cluster of 4 Sn atoms on the bare GaN(10-10) surface, most favorable adsorption geometry found, cluster unreacted with the surface by PBEsol (remark: the same calculation in r2SCAN+rVV10 missed its lab check) -> energy per atom to break the cluster up completely into isolated adatoms on the surface 0.75 eV, dissociation energy for loss of one atom as an isolated adatom 1.25 eV, dissociation energy into adsorbed 2-atom and 2-atom clusters 1.42 eV
2-atom Mo nanocluster on the Si(100)-(2×1) surface whose dimer atoms are each terminated by one F, best structure found, including reacted configurations by r2SCAN+rVV10 (remark: this method missed its lab check; an atom lies within the surface; includes the cost of raising sunken adatoms to the surface; it reacts with the surface, and a lower structure may well be missing) -> energy per atom to break the cluster up completely into isolated adatoms on the surface 0.73 eV
3-atom Ru cluster on TiN(111) terminated by a complete O layer at the positions of the next N layer, most favorable adsorption geometry found, cluster unreacted with the surface by PBEsol (remark: the same calculation in r2SCAN+rVV10 missed its lab check; its magnetic state differs between methods; an idealized termination) -> energy per atom to break the cluster up completely into isolated adatoms on the surface 0.17 eV, per-atom energy with the bulk metal as zero 3.88 eV, binding energy per atom relative to free atoms (positive = bound) 3.88 eV
Mg_4 on graphene, most favorable adsorption geometry found, cluster unreacted with the surface by PBEsol (remark: the same calculation in r2SCAN+rVV10 missed its lab check; a larger cell may hold a lower, longer shape) -> energy per atom to break the cluster up completely into isolated adatoms on the surface 0.43 eV, dissociation energy for loss of one atom as an isolated adatom 1.07 eV, per-atom energy with the bulk metal as zero 1.22 eV, binding energy per atom relative to free atoms (positive = bound) 0.49 eV, dissociation energy into adsorbed 2-atom and 2-atom clusters 1.39 eV